First-principles data

Formula; Symmetry; Method; Result
triclinic C₁₁H₁₁N₃O₄; P1̄, no. 2; r2SCAN+rVV10; "shear modulus 8.7 GPa; Young's modulus of elasticity 22.3 GPa; ν 0.29; density 1.65 g/cm3; hydrostatic bulk modulus 15.8 GPa; elastic anisotropy index Aᵁ 5.6"
tetragonal AcAgOSe; P4/nmm, no. 129; r²SCAN; "Ag 4d electron count per atom (filled states) 9.8; VBM-referenced center of mass of the occupied Ag 4d partial DOS -3.66 eV; Ac 6d electron count per atom (filled states) 1.2; VBM-referenced center of mass of the occupied Ac 6d partial DOS -3.00 eV; Ac 5f electron count per atom (filled states) 0.4; VBM-referenced center of mass of the occupied Ac 5f partial DOS -2.39 eV"